Within r²SCAN shifted to the HSE06 gap, Li5MnN4 (space group Pmmn) is found to have a refractive index n along [100] at λ = 589 nm of 3.04, a real part of the refractive index for E ∥ b at 589 nm of 3.03 and a real part of the refractive index for E ∥ c at 589 nm of 2.97.